Computed values

r²SCAN+rVV10 predicts that a surface Co atom (bonded to H and 9 Co; level with the adsorbate-free surface's top heavy atom; one of 3 alike) beside reacted HCl (split into Cl (on Co) and H (on Co)) on clean Co(0001) (surface coverage 1.19 nm⁻²) (remark: other products may be lower) has a Co–H bond length of 1.73 angstrom, a minimum bond distance r_min(Co–Co) of 2.41 angstrom and a length of the longest cobalt–cobalt bond of 2.49 angstrom.